{"formula": "trigonal YZrSbO6", "sg": "P312", "xc": "TASK", "remark": "doubtful", "CBM effective mass [m_e]": 0.71}
{"formula": "rhombohedral Ag2TiWO6", "sg": "R3", "xc": "r²SCAN", "harmonic mean of the directional hole effective masses [m_e]": 1.989}
{"formula": "tetragonal RuCu5", "sg": "P4/mmm", "xc": "BEEF-vdW", "average volume per atom [A^3/atom]": 12.6}
{"formula": "trigonal MgTlO6Cl", "sg": "P312", "xc": "GGA-PBEsol", "remark": "without LO-TO splitting", "maximum zone-center phonon frequency (no LO-TO splitting) [cm-1]": 670}
{"formula": "tetragonal NbMnPd6", "sg": "P4/mmm", "case": "pressurized to 10 GPa", "xc": "LDA", "magnetic moment [μB/atom]": 0.56}
{"formula": "orthorhombic BaAg2SiO3Se", "sg": "Cmm2", "xc": "GGA-PBEsol", "remark": "doubtful: the gap is so narrow that the bands may be inverted", "CBM effective mass [m_e]": 0.31}
{"formula": "Ti3MoSi2", "sg": "Fmm2", "xc": "GGA-PBEsol", "average volume per atom [A^3/atom]": 14.8}
{"formula": "rhombohedral NaFeAs2O6", "sg": "R3", "xc": "PBEsol+DMFT", "remark": "not the ground state", "maximum PM-phase persistent d-shell moment [μB]": 4.693, "largest instantaneous d-shell moment m_inst [μB]": 4.722}
{"formula": "tetragonal MnCo4Pd4", "sg": "I4/mmm", "xc": "LDA", "magnetic moment [μB/atom]": 1.26}
{"formula": "monoclinic CoNi2Ge4", "sg": "C2/m", "xc": "MACE-MPA-0 (machine-learned potential)", "lowest zone-center optical phonon frequency (negative if imaginary) [cm-1]": 84.69}
{"formula": "rhombohedral KHfTe2", "sg": "R3m", "xc": "r²SCAN", "heat of formation [eV/atom]": -1.04}
{"formula": "rhombohedral InGa3As3P", "sg": "R3m", "xc": "WC", "theoretical VBM–CBM gap [eV]": 0.38}
{"formula": "macedonite (PbTiO3)", "xc": "HISS", "remark": "doubtful", "CBM effective mass [m_e]": 1.06}
{"formula": "Ta2WGe2", "sg": "P4/mbm", "xc": "r2SCAN+SOC", "average volume per atom [A^3/atom]": 16.0}
{"formula": "orthorhombic Sr2CaMgCl8", "sg": "Cmmm", "xc": "HSE", "distance from Cl to its farthest first-shell neighbor [Å]": 2.916}
{"formula": "monoclinic CuAsSe4", "sg": "C2/m", "xc": "HSE", "density of states within about 0.2 eV of the Fermi energy [states/eV per atom]": 0.410}